Calculated properties

When an O atom (in a molecule with no bond to the surface; bonded to C; accepting 2 H bonds from O) of intact adsorbed 2,2,6,6-tetramethyl-3,5-heptanedione (enol) on hydroxylated α-Al2O3(0001), with 15.3 bridging OH per nm² (coverage 0.73 per nm²) is calculated with HSE06 ΔSCF on r2SCAN+rVV10 geometries (remark: its lab check passed, but had no case like this), the O 1s binding energy (referenced to the vacuum level of the adsorbate-free surface, calibrated to one measured line) is 536.44 eV and the O 1s CLS relative to the substrate component is 2.28 eV.

When a surface O atom (bonded to H, and to Si of the adsorbate; donating an H bond to O; 0.2 Å above the adsorbate-free surface's top heavy atom) beside reacted SiHCl3 (split into Cl3HOSi (with OH from the slab, with no bond to the surface) and H (on Ge)) on OH/H-terminated Ge(100)-(2×1) (one of each per dimer, all OH on the same side of the dimer row) (at a coverage of 0.78/nm²) is calculated with r2SCAN ΔSCF on r2SCAN+rVV10 geometries (remark: its lab check passed, but had no case like this; other products may be lower), the O 1s binding energy (referenced to the vacuum level of the adsorbate-free surface, calibrated to one measured line) is 536.94 eV.

When a surface O atom (bonded to H and 2 Ga; level with the adsorbate-free surface's top heavy atom) beside the adsorbed product of the step H2O → OH* + H* (H2O dissociates at a bond to H) on bare β-Ga2O3(010) (coverage 0.73 per nm²) is calculated with PBEsol ΔSCF on r2SCAN+rVV10 geometries (remark: its lab check passed, but had no case like this; the surface is metastable, as it has a lower form; the product may have lower forms), the O 1s binding energy (referenced to the vacuum level of the adsorbate-free surface, calibrated to one measured line) is 538.56 eV and the O 1s CLS relative to the substrate component is 2.14 eV.

When a surface O atom (bonded to 3 Hf, and to In of the adsorbate; 3.2 Å below the adsorbate-free surface's top heavy atom) beside intact adsorbed InMe3 on amorphous HfO2 with 6.7 F per nm² (coverage 0.84 per nm²) is calculated with r2SCAN ΔSCF on r2SCAN+rVV10 geometries (remark: its lab check passed, but had no case like this; one small patch, and a learned potential made the glass; the surface is metastable, as it has a lower form), the O 1s binding energy (referenced to the vacuum level of the adsorbate-free surface, calibrated to one measured line) is 536.15 eV, the O 1s CLS relative to the substrate component is 0.52 eV, the O 1s core-level shift excluding final-state screening, relative to the same line of the substrate is 0.57 eV and the O 1s XPS shift due to final-state effects, measured from the substrate's own peak is -0.05 eV.

We ran r2SCAN ΔSCF on r2SCAN+rVV10 geometries on an O atom (in C9H21O3Ti; bonded to C and Ti, and to Zn of the surface) of the adsorbed product of the step O-H* + Ti(OiPr)4 → O-Ti(OiPr)3* + iPrOH on hydroxylated wurtzite ZnO(0001), with 5.6 bridging OH per nm² (coverage 0.92 per nm²) (remark: its lab check passed, but had no case like this; the slab has an unscreened polarization field; the slab's own field lowers the top's lines by roughly 0.2 eV against the substrate's; the product may have lower forms) and found that its O 1s binding energy (referenced to the vacuum level of the adsorbate-free surface, calibrated to one measured line) is 534.11 eV, its O 1s CLS relative to the substrate component is 0.83 eV and its O 1s core-level shift excluding final-state screening, relative to the same line of the substrate is 0.09 eV.

When a surface O atom (bonded to H and Zr, and to Ta of the adsorbate; donating an H bond to O; 0.9 Å above the adsorbate-free surface's top heavy atom) beside reacted Ta(NMe2)5 (turned into C10H31N5Ta (with H from the slab, on O)) on hydroxylated (-111) surface of monoclinic ZrO₂ with 4.5 bridging OH groups per nm² (at a coverage of 0.75/nm²) is calculated with r2SCAN ΔSCF on r2SCAN+rVV10 geometries (remark: its lab check passed, but had no case like this; other products may be lower), the O 1s binding energy (referenced to the vacuum level of the adsorbate-free surface, calibrated to one measured line) is 535.74 eV, the O 1s CLS relative to the substrate component is 1.08 eV, the O 1s core-level shift excluding final-state screening, relative to the same line of the substrate is 0.28 eV and the O 1s XPS shift due to final-state effects, measured from the substrate's own peak is 0.80 eV.

When a surface O atom (bonded to 3 In, and to Ti of the adsorbate; 0.5 Å below the adsorbate-free surface's top heavy atom; O-In 2.19 to 2.23 Å, O-adsorbate Ti 2.12 Å) beside reacted TiCl4 (split into Cl3Ti (on In and O) and Cl (on In)) on adsorbate-free In₂O₃(111) in the bixbyite structure (at a coverage of 0.56/nm²) is calculated with PBEsol ΔSCF on r2SCAN+rVV10 geometries (remark: its lab check passed, but had no case like this; other products may be lower), the O 1s binding energy (referenced to the vacuum level of the adsorbate-free surface, calibrated to one measured line) is 535.52 eV and the O 1s CLS relative to the substrate component is 0.41 eV.

When an O atom (bonded to 1 Si at 1.64 Å and 2 Hf at 2.08 to 2.20 Å; bonded to the added Si; 4.3 Å into the amorphous HfO2 from the electrode's outer plane) at Si on Hf's site (3.0 Å into the amorphous HfO2 from the electrode's outer plane) in a stack of amorphous HfO2 between TaN(001) electrodes with 4.8 more O per nm² is calculated with r2SCAN ΔSCF (remark: atoms' shifts narrowly missed their lab check; one small model of the interface; the stack has a lower, rebuilt form; includes a wider rearrangement of the stack; the oxide's binding energies are probably too high), the O 1s XPS peak position in binding energy (EF = 0, calibrated to one measured peak) is 531.82 eV.

When a surface O atom (bonded to Si, and to Zn of the adsorbate; 0.4 Å below the adsorbate-free surface's top heavy atom; one of 2 alike) beside the adsorbed product of the step O-H* + O-Zn(OH)* → (O)2Zn* + H2O (earlier: ZnMe2 binds at O-H and loses Me as CH4, then H2O replaces the grafted group's Me with OH, releasing CH4) on amorphous SiO₂ surface at a coverage of 4.1 OH per nm² (at a coverage of 0.69/nm²) is calculated with r2SCAN ΔSCF on r2SCAN+rVV10 geometries (remark: its lab check passed, but had no case like this; one small patch, and a learned potential made the glass; the surface is metastable, as it has a lower form; the product may have lower forms), the O 1s binding energy (referenced to the vacuum level of the adsorbate-free surface, calibrated to one measured line) is 536.88 eV, the O 1s CLS relative to the substrate component is -1.33 eV, the O 1s core-level shift excluding final-state screening, relative to the same line of the substrate is -1.04 eV and the O 1s XPS shift due to final-state effects, measured from the substrate's own peak is -0.29 eV.

When a surface O atom (bonded to H, Si and Ge; 1.4 Å below the adsorbate-free surface's top heavy atom) beside intact adsorbed RuO4 on OH/H-terminated Si₀.₅Ge₀.₅(100) (OH on Si and H on Ge of each dimer, alternating sides along the row) (at a coverage of 0.82/nm²) is calculated with PBEsol ΔSCF on r2SCAN+rVV10 geometries (remark: its lab check passed, but had no case like this; one random arrangement of the alloy; at best metastable, as a reacted form is lower; a bond of the surface opens), the O 1s binding energy (referenced to the vacuum level of the adsorbate-free surface, calibrated to one measured line) is 537.20 eV.

When an O atom (bonded to 3 Zr at 2.10 to 2.17 Å; 3.0 Å into the amorphous ZrO2 from the electrode's outer plane) in a stack of amorphous ZrO2 between Pt(111) electrodes is calculated with LAK ΔSCF on r2SCAN geometries (remark: atoms' shifts narrowly missed their lab check; one small model of the interface; the oxide's binding energies are probably too high), the O 1s XPS peak position in binding energy (EF = 0, calibrated to one measured peak) is 529.36 eV.

When an O atom (in C2H4O; bonded to C, and to Ti of the surface) of reacted MeCHO (turned into C2H5O2 (with OH from the slab, on Ti)) on hydroxylated anatase TiO2(001), with 4.7 terminal OH per nm² (coverage 0.78 per nm²) is calculated with PBEsol ΔSCF on r2SCAN+rVV10 geometries (remark: the real surface's full reconstruction is left out; other products may be lower), the O 1s binding energy (referenced to the vacuum level of the adsorbate-free surface, calibrated to one measured line) is 536.58 eV and the O 1s CLS relative to the substrate component is 0.90 eV.

When a surface O atom (bonded to H and 3 Y; 0.5 Å below the adsorbate-free surface's top heavy atom) beside reacted HCOOH (split into CHO2 (on Y) and H (on O)) on fluorinated bixbyite Y₂O₃(111) with a bridging fluorine density of 3.1 × 10¹⁴ cm⁻² (at a coverage of 0.52/nm²) is calculated with HSE06 ΔSCF on r2SCAN+rVV10 geometries (remark: its lab check passed, but had no case like this; other products may be lower), the O 1s binding energy (referenced to the vacuum level of the adsorbate-free surface, calibrated to one measured line) is 536.66 eV and the O 1s CLS relative to the substrate component is 2.74 eV.

When an O atom (bonded to 2 Hf at 1.90 to 1.97 Å with an angle of 132°; 2.3 Å from the defect's centre; 2.3 Å into the amorphous HfO2 from the electrode's outer plane) at a Ti vacancy (in the electrode's outer plane) in a stack of amorphous HfO2 between TiN(001) electrodes is calculated with PBEsol ΔSCF on r2SCAN geometries (remark: atoms' shifts narrowly missed their lab check; one small model of the interface; the stack has a lower, rebuilt form; the oxide's binding energies are probably too high), the O 1s XPS peak position in binding energy (EF = 0, calibrated to one measured peak) is 530.08 eV.

We ran PBEsol ΔSCF on r2SCAN geometries on an O atom (bonded to 1 Si at 1.63 Å, 1 Hf at 2.04 Å and 1 Ti at 2.07 Å; bonded to the added Si; 2.0 Å into the monoclinic HfO2(001) from the electrode's outer plane) at Si on Hf's site (2.9 Å into the monoclinic HfO2(001) from the electrode's outer plane) in a stack of (001)-oriented monoclinic HfO₂ between (001)-oriented Ti₃AlC electrodes (remark: atoms' shifts narrowly missed their lab check; one small model of the interface; the stack's own moments are left out; the oxide's binding energies are probably too high) and found that its O 1s XPS peak position in binding energy (EF = 0, calibrated to one measured peak) is 532.07 eV.

We ran r2SCAN ΔSCF on r2SCAN+rVV10 geometries on a surface O atom (bonded to W of the adsorbate; accepting an H bond from O; 2.6 Å above the adsorbate-free surface's top heavy atom) beside reacted WF6 (split into F5OW (with O from the slab, with no bond to the surface) and F (on Mg)) on hydroxylated MgO(111), with 13.1 bridging OH per nm² (coverage 1.09 per nm²) (remark: its lab check passed, but had no case like this; other products may be lower) and found that its O 1s binding energy (referenced to the vacuum level of the adsorbate-free surface, calibrated to one measured line) is 534.24 eV, its O 1s CLS relative to the substrate component is 2.01 eV, its O 1s core-level shift excluding final-state screening, relative to the same line of the substrate is 2.35 eV and its O 1s XPS shift due to final-state effects, measured from the substrate's own peak is -0.34 eV.